{"formula": "LiZnP3O9", "sg": "P212121", "xc": "r2SCAN", "r2SCAN gap without the coupling [eV]": 6.02}
{"formula": "Ni5As", "sg": "Cmmm", "xc": "r2SCAN", "permittivity at 633 nm (ε1)": -10, "permittivity at 633 nm (ε2)": 24}
{"formula": "Ti4ZnAlO2", "sg": "P-6m2", "xc": "r2SCAN", "interband ε2 (0.5 eV)": 52, "interband ε2 (0.75 eV)": 39, "interband ε2 (1 eV)": 46, "interband ε2 (1.25 eV)": 32, "interband ε2 (1.5 eV)": 27, "interband ε2 (2 eV)": 22}
{"formula": "CBTSe (BaCu2SnSe4)", "sg": "Ama2", "xc": "r2SCAN+rVV10 shifted to the HSE06 gap", "calculated onset above band gap [eV]": 0.07, "onset of direct absorption at 10 per μm [eV]": 2.08, "direct absorption at 589 nm [per μm]": 11, "efficiency of an ideal solar cell 0.5 μm thick by direct absorption [%]": 28.7}
{"formula": "Ca2IrCu", "sg": "Amm2", "xc": "r2SCAN", "mean Bader charge (Ca) [e]": 1.32, "mean Bader charge (Ir) [e]": -1.85, "mean Bader charge (Cu) [e]": -0.80}
{"formula": "Ra2Pb3O8", "sg": "C2/m", "xc": "r2SCAN shifted to the HSE06 gap", "refractive index at long wavelengths": 2.05, "electronic permittivity": 4.21, "refractive index at 589 nm": 2.15, "birefringence at long wavelengths": 0.060, "birefringence at 589 nm": 0.063, "onset of direct absorption at 1 per μm [eV]": 2.78}
{"formula": "YZn4Si2", "sg": "Cmmm", "xc": "r2SCAN", "colour CIELAB (L*)": 83, "colour CIELAB (a*)": 0.00, "colour CIELAB (b*)": 3, "colour CIELAB (C*)": 3}
{"formula": "NiIrGe2", "sg": "Pmc21", "xc": "r2SCAN", "mean Bader charge (Ni) [e]": -0.11, "mean Bader charge (Ir) [e]": -0.66, "mean Bader charge (Ge) [e]": 0.38}
{"formula": "Hf4NbC5", "sg": "I4/m", "xc": "r2SCAN", "nearest neighbours (Nb–C) [Å]": 2.27, "nearest neighbours (Hf–C) [Å]": 2.30}
{"formula": "Ba2Pt3CuGe4", "sg": "P-4m2", "xc": "r2SCAN", "states at the Fermi level per eV per atom of its element (Ba 5d)": 0.52, "states at the Fermi level per eV per atom of its element (Pt 5d)": 0.31, "states at the Fermi level per eV per atom of its element (Cu 3d)": 0.18, "states at the Fermi level per eV per atom of its element (Ge 4s)": 0.048, "states at the Fermi level per eV per atom of its element (Ge 4p)": 0.58}
{"formula": "chromium pentafluoride (CrF5)", "sg": "C2/c", "xc": "r2SCAN+U+rVV10", "energy above hull [meV/atom]": 53, "density [g/cm³]": 3.43}
{"formula": "VFe2B4", "sg": "Immm", "xc": "r2SCAN", "states at the Fermi level per eV per atom of its element (V 3d)": 0.77, "states at the Fermi level per eV per atom of its element (Fe 3d)": 0.75, "states at the Fermi level per eV per atom of its element (B 2p)": 0.078}
{"formula": "K3Pb2USe6", "sg": "C2/m", "xc": "r2SCAN+rVV10", "distance to the next valence band of its spin [eV]": 0.04}
{"formula": "Fe6O5F7", "sg": "P1", "xc": "r2SCAN+U", "magnetisation [T]": 0.058}
{"formula": "Y3Rh8Bi", "sg": "R3m", "xc": "r2SCAN", "mean Bader basin volume (Y) [Å³]": 14.4, "mean Bader basin volume (Rh) [Å³]": 18.3, "mean Bader basin volume (Bi) [Å³]": 21.8}
{"formula": "Cs2TeF7", "sg": "C2/c", "xc": "r2SCAN shifted to the HSE06 gap", "refractive index at 589 nm (at 8° from c)": 1.49, "refractive index at 589 nm (along b)": 1.57, "refractive index at 589 nm (nearly perpendicular to the bc plane)": 1.58}